DFT results

## NiPtO$_{3}$ in R3c
r²SCAN+U results
volumetric mass density: 9.61 g/cc
decomposition energy ΔE$_{d}$ (compound minus competing phases): 21 meV atom⁻¹

## Sc$_{2}$SnO$_{4}$ in Pnma
r²SCAN results
volumetric mass density: 5.04 g/cc
decomposition energy ΔE$_{d}$ (compound minus competing phases): 168 meV atom⁻¹
cohesive energy of the solid: 6.23 eV/atom

## Na$_{2}$SnGeI$_{3}$Br$_{3}$ in R3, non-spin-polarized
r²SCAN+rVV10 results
volumetric mass density: 4.20 g/cc
cohesive energy of the solid: 2.80 eV/atom

## WSiO5 in Cc
r²SCAN+U results
volumetric mass density: 5.26 g/cc
decomposition energy ΔE$_{d}$ (compound minus competing phases): 34 meV atom⁻¹

## Cu$_{3}$Hg$_{2}$Ga$_{3}$Ge$_{4}$Te$_{16}$ in P$\bar{4}$
r²SCAN results
volumetric mass density: 5.93 g/cc
decomposition energy ΔE$_{d}$ (compound minus competing phases): 24 meV atom⁻¹
cohesive energy of the solid: 2.79 eV/atom

## ScSiB in P$\bar{6}$m2
r²SCAN+rVV10 results
volumetric mass density: 3.59 g/cc
cohesive energy of the solid: 5.83 eV/atom
DOS at the Fermi level: 0.147 per eV per atom

## CsTl3Sn4S6 in P21
r²SCAN results
volumetric mass density: 5.43 g/cc
decomposition energy ΔE$_{d}$ (compound minus competing phases): 13 meV atom⁻¹
cohesive energy of the solid: 3.29 eV/atom

## PbGeTe$_{2}$ in Pm
r²SCAN+rVV10 results
volumetric mass density: 6.91 g/cc
decomposition energy ΔE$_{d}$ (compound minus competing phases): 55 meV atom⁻¹
cohesive energy of the solid: 3.25 eV/atom